{"formula": "Rb2HfI2Cl4", "sg": "I4/mmm", "xc": "r2SCAN+D3(BJ)-ATM", "remark": "doubtful: it includes the strain energy of another functional's geometry", "mixing energy relative to Rb2HfCl6 and Rb2HfI6 in the Fm-3m structure [meV/atom]": 14.77}